Calculated properties

ZrHfSrBaO$_{6}$ in Pmmm | PBEsol (remark: doubtful: the cell and its end members may not have kept one structure) | E$_{mix}$ (ref. BaSrHf$_{2}$O$_{6}$ and BaSrZr$_{2}$O$_{6}$, both P4/mmm) -0.131 meV per atom